PBEsol+DMFT at 600 K, paramagnetic run on cupric oxide (#152), double counting: following, bands: pbesol, kelvin: 600 finished: maximum persistent local magnetic moment along one axis in the paramagnetic state (DMFT) = 0.85 μ_B, maximum DMFT instantaneous local moment √⟨m_z²⟩ = 0.94 μ_B
r2SCAN+DMFT at 600 K, paramagnetic run on ZnVS3 (#20), double counting: following, bands: r2scan, kelvin: 600 finished: maximum persistent local magnetic moment along one axis in the paramagnetic state (DMFT) = 1.18 μ_B
r2SCAN+DMFT at 600 K with no U on the anions and a fixed double counting, paramagnetic run on copper metaborate (#82), double counting: fixed, bands: r2scan, kelvin: 600 finished: maximum persistent local magnetic moment along one axis in the paramagnetic state (DMFT) = 0.60 μ_B, maximum DMFT instantaneous local moment √⟨m_z²⟩ = 0.79 μ_B
r2SCAN+DMFT at 600 K, paramagnetic run on YTi15O24 (R-3), double counting: following, bands: r2scan, kelvin: 600 finished: maximum persistent local magnetic moment along one axis in the paramagnetic state (DMFT) = 0.95 μ_B, maximum DMFT instantaneous local moment √⟨m_z²⟩ = 1.31 μ_B
PBEsol+DMFT at 600 K, paramagnetic run on CoSi(BO3)2 (#148), double counting: following, bands: pbesol, kelvin: 600 finished: maximum persistent local magnetic moment along one axis in the paramagnetic state (DMFT) = 2.90 μ_B, maximum DMFT instantaneous local moment √⟨m_z²⟩ = 2.91 μ_B
r2SCAN+DMFT at 600 K, paramagnetic run on Ruddlesden-Popper Sr3Mo2O7 finished: maximum persistent local magnetic moment along one axis in the paramagnetic state (DMFT) = 0.76 μ_B, band gap of the paramagnetic state from DMFT = 0.0 eV
r2SCAN+DMFT at 600 K, paramagnetic run on ZrV2O5 (C2/c), double counting: following, bands: r2scan, kelvin: 600 finished: maximum persistent local magnetic moment along one axis in the paramagnetic state (DMFT) = 1.92 μ_B, maximum DMFT instantaneous local moment √⟨m_z²⟩ = 2.13 μ_B
PBEsol+DMFT at 600 K, paramagnetic run on Cu4O3(O2) (#15), double counting: following, bands: pbesol, kelvin: 600 finished: maximum persistent local magnetic moment along one axis in the paramagnetic state (DMFT) = 0.86 μ_B, maximum DMFT instantaneous local moment √⟨m_z²⟩ = 0.94 μ_B
r2SCAN+DMFT at 600 K, paramagnetic run on BeVS3 (#20), double counting: following, bands: r2scan, kelvin: 600 finished: maximum persistent local magnetic moment along one axis in the paramagnetic state (DMFT) = 1.17 μ_B, maximum DMFT instantaneous local moment √⟨m_z²⟩ = 1.88 μ_B
r2SCAN+DMFT at 600 K, paramagnetic run on GeV2O6 (#136), double counting: following, bands: r2scan, kelvin: 600 finished: maximum persistent local magnetic moment along one axis in the paramagnetic state (DMFT) = 0.98 μ_B, maximum DMFT instantaneous local moment √⟨m_z²⟩ = 1.52 μ_B
r2SCAN+DMFT at 600 K with a fixed double counting, paramagnetic run on TiCrMnC (#129), double counting: fixed, bands: r2scan, kelvin: 600 finished: maximum persistent local magnetic moment along one axis in the paramagnetic state (DMFT) = 0.68 μ_B, maximum DMFT instantaneous local moment √⟨m_z²⟩ = 2.18 μ_B
r2SCAN+DMFT at 600 K, paramagnetic run on CoGeS3 (C2221), double counting: following, bands: r2scan, kelvin: 600 finished: maximum persistent local magnetic moment along one axis in the paramagnetic state (DMFT) = 2.70 μ_B, maximum DMFT instantaneous local moment √⟨m_z²⟩ = 2.77 μ_B
r2SCAN+DMFT at 600 K, paramagnetic run on copper aluminate (#141), double counting: following, bands: r2scan, kelvin: 600 finished: maximum persistent local magnetic moment along one axis in the paramagnetic state (DMFT) = 0.90 μ_B
r2SCAN+DMFT at 600 K, paramagnetic run on BaSr7Ti4Tc4O24 (P4/mmm), double counting: following, kelvin: 600 finished: maximum persistent local magnetic moment along one axis in the paramagnetic state (DMFT) = 2.45 μ_B
PBEsol+DMFT at 600 K, paramagnetic run on Cu2O(O2) (C2/c), double counting: following, bands: pbesol, kelvin: 600 finished: maximum persistent local magnetic moment along one axis in the paramagnetic state (DMFT) = 0.86 μ_B, maximum DMFT instantaneous local moment √⟨m_z²⟩ = 0.94 μ_B
PBEsol+DMFT at 600 K with J = 0.3 eV, paramagnetic run on LiCo2O4 (#15), j: 0.3, double counting: following, bands: pbesol, kelvin: 600 finished: maximum persistent local magnetic moment along one axis in the paramagnetic state (DMFT) = 0.91 μ_B, maximum DMFT instantaneous local moment √⟨m_z²⟩ = 1.42 μ_B
PBEsol+DMFT at 600 K, paramagnetic run on Cu2SiO4 (#141), double counting: following, bands: pbesol, kelvin: 600 finished: maximum persistent local magnetic moment along one axis in the paramagnetic state (DMFT) = 0.87 μ_B, maximum DMFT instantaneous local moment √⟨m_z²⟩ = 0.94 μ_B
r2SCAN+DMFT at 600 K with U = 4 eV and J = 0.53 eV, paramagnetic run on orthorhombic SrTcO3, u: 4.0, j: 0.53, double counting: following, bands: r2scan, kelvin: 600 finished: maximum persistent local magnetic moment along one axis in the paramagnetic state (DMFT) = 2.34 μ_B, maximum DMFT instantaneous local moment √⟨m_z²⟩ = 2.63 μ_B
r2SCAN+DMFT at 600 K with a fixed double counting, paramagnetic run on Co2Pd7Te6 (#5), double counting: fixed, bands: r2scan, kelvin: 600 finished: maximum persistent local magnetic moment along one axis in the paramagnetic state (DMFT) = 0.82 μ_B, maximum DMFT instantaneous local moment √⟨m_z²⟩ = 1.60 μ_B
r2SCAN+DMFT at 600 K, paramagnetic run on TiVO4 (#38), double counting: following, bands: r2scan, kelvin: 600 finished: maximum persistent local magnetic moment along one axis in the paramagnetic state (DMFT) = 0.98 μ_B, maximum DMFT instantaneous local moment √⟨m_z²⟩ = 1.53 μ_B
r2SCAN+DMFT at 600 K, paramagnetic run on VSiSe3 (R-3), double counting: following, bands: r2scan, kelvin: 600 finished: maximum persistent local magnetic moment along one axis in the paramagnetic state (DMFT) = 2.09 μ_B, maximum DMFT instantaneous local moment √⟨m_z²⟩ = 2.40 μ_B
r2SCAN+DMFT at 600 K, paramagnetic run on Cu2Mn4WTe8 (#111), double counting: following, kelvin: 600 finished: maximum persistent local magnetic moment along one axis in the paramagnetic state (DMFT) = 4.66 μ_B
r2SCAN+DMFT at 600 K with U = 8.9 eV and a fixed double counting, paramagnetic run on Li4NiCuN2 (#164), u: 8.9, double counting: fixed, bands: r2scan, kelvin: 600 finished: maximum persistent local magnetic moment along one axis in the paramagnetic state (DMFT) = 0.75 μ_B, maximum DMFT instantaneous local moment √⟨m_z²⟩ = 1.08 μ_B
PBEsol+DMFT at 600 K, paramagnetic run on copper metasilicate (#51), double counting: following, bands: pbesol, kelvin: 600 finished: maximum persistent local magnetic moment along one axis in the paramagnetic state (DMFT) = 0.87 μ_B, maximum DMFT instantaneous local moment √⟨m_z²⟩ = 0.94 μ_B
r2SCAN+DMFT at 600 K, paramagnetic run on Al2VSi2O8 (#147), double counting: following, bands: r2scan, kelvin: 600 finished: maximum persistent local magnetic moment along one axis in the paramagnetic state (DMFT) = 3.00 μ_B, maximum DMFT instantaneous local moment √⟨m_z²⟩ = 3.02 μ_B